mBEEF gives Ni3Co4Ga [P4/mmm] (remark: doubtful: it includes the strain energy of another functional's geometry) a heat of formation of -0.11 eV/atom.
DFT-HSE06 predicts that BeHgZn2S4 [R3m] (remark: doubtful: it includes the strain energy of another functional's geometry) has a heat of formation of -0.73 eV/atom.
BEEF-vdW predicts that Hf2TeSe6 [P-31m] has a heat of formation of -0.86 eV/atom.
DFT (LDA) gives AuCu2Li [I-4m2] (remark: doubtful: it includes the strain energy of another functional's geometry) a heat of formation of -0.19 eV/atom.
r2SCAN+D3(BJ) gives XeF2 [I4/mmm] a heat of formation of -0.61 eV/atom. In experiments on it, the formation enthalpy is -162.8 kJ/mol (solid, 298.15 K).
DFT-PBEsol gives RuIrCu3Al5 [Cm] a heat of formation of -0.43 eV/atom.
vdW-DF3-opt1 gives CsInZnSe2 [Cmme] (remark: doubtful: it includes the strain energy of another functional's geometry) a heat of formation of -0.64 eV/atom.
rev-vdW-DF2 predicts that CdGeIn2O5 [P3m1] has a heat of formation of -1.30 eV/atom.
PET-OMat-S (machine-learned potential) gives Ba5Sr3Ca2Zn2 [I4mm] (I4mm-type order, 29% pairs of dissimilar atoms) a heat of formation of -0.05 eV/atom.
mBEEF gives W4AlGeC2 [P-6m2] a heat of formation of 0.16 eV/atom.
DFT-PBEsol gives AgCu2In5 [Cm] a heat of formation of 0.05 eV/atom.
DFT-PBEsol predicts that Cd3Al2S5Se [R3] has a heat of formation of -0.80 eV/atom.
LAK predicts that Ti2BiSb3 [Fmm2] (remark: doubtful: it includes the strain energy of another functional's geometry) has a heat of formation of -0.16 eV/atom.
DFT-HSE06 predicts that Ca4PS2Cl [I4/mmm] has a heat of formation of -2.04 eV/atom.
DFT-PBEsol gives Ta2Co2Al [P4/mbm] a heat of formation of -0.30 eV/atom.
DFT-HSE06 gives CuIn3Bi3 [Fmm2] (remark: doubtful: it includes the strain energy of another functional's geometry) a heat of formation of 0.12 eV/atom.
DFT-r2SCAN predicts that Hf3SSeTe4 [P3m1] (remark: doubtful: it includes the strain energy of another functional's geometry) has a heat of formation of -1.21 eV/atom.
DFT-PBEsol gives CoAu2Pd [P4/mmm] a heat of formation of 0.08 eV/atom.
rMS-RPBEl predicts that CoRuAgCu [Pmm2] (remark: doubtful: it includes the strain energy of another functional's geometry) has a heat of formation of 0.39 eV/atom.
DFT-PBEsol gives Sc2Sn2O7 [Fd-3m] a heat of formation of -2.52 eV/atom.
r2SCAN+D3(BJ) gives C3BrN [P21/m] a heat of formation of 0.67 eV/atom.
DFT-PBEsol predicts that HgS [P63/mmc] has a heat of formation of -0.08 eV/atom. In experiments on HgS (phase not stated), the formation enthalpy is -58.2 kJ/mol (298 K).
TM gives TiNbSi2As2 [P4mm] a heat of formation of -0.77 eV/atom.
BLYP+D3(BJ) gives C16H48Ge4Ga2P2 [P-1] (remark: doubtful: it includes the strain energy of another functional's geometry) a heat of formation of -0.16 eV/atom.
optPBE-vdW predicts that V5WRu4 [P4/mmm] has a heat of formation of -0.23 eV/atom.
DFT-r2SCAN predicts that BeHgZnS3 [Imm2] has a heat of formation of -0.74 eV/atom.
RPA@r2SCAN predicts that La2TiN2Se2 [I4/mmm] has a heat of formation of -1.88 eV/atom.
rev-vdW-DF2 gives IrPt [Pm-3m] (remark: doubtful: it includes the strain energy of another functional's geometry) a heat of formation of 0.40 eV/atom.
DFT-r2SCAN gives Sr3NbFe2S9 [P-3m1] (remark: doubtful) a heat of formation of -1.21 eV/atom.
DFT-r2SCAN gives MnRh2Ga [I4/mmm] a heat of formation of -0.69 eV/atom.
DFT-r2SCAN predicts that PbZnSn2SeS3 [Cm] (remark: doubtful: it includes the strain energy of another functional's geometry) has a heat of formation of -0.50 eV/atom.
OFR2 gives CdScPdNi [P-43m] (remark: doubtful: it includes the strain energy of another functional's geometry) a heat of formation of -0.46 eV/atom.